Calculated properties

A surface Hf atom (bonded to 3 O and 4 F, and to F of the adsorbate; 2.2 Å below the adsorbate-free surface's top heavy atom) beside intact adsorbed MoF6 on surface-fluorinated (-111)-oriented monoclinic HfO2 (fluorine areal density 18.3 nm⁻²) (adsorption density 0.76 nm⁻²) was studied in r²SCAN on r²SCAN+rVV10 geometries (remark: the surface is metastable, as it has a lower form; a bond of the surface opens), where its ground-state partial charge on Hf from Bader analysis equals 2.73 e and its Bader charge on Hf in the core-hole state, including the charge of the hole equals 2.92 e.